{"formula": "BaLuO₂Cl", "sg": "Cmcm", "xc": "HSE06", "calculated least direct gap [eV]": 5.21, "density [g/cm³]": 6.34}
{"formula": "potassium disulfate", "sg": "Imm2", "xc": "HSE06", "calculated least direct gap [eV]": 7.09}